## C15 Co2Hf
r²SCAN results
spin moment of Hf: 0.28 μB
spin moment of Co: 1.34 μB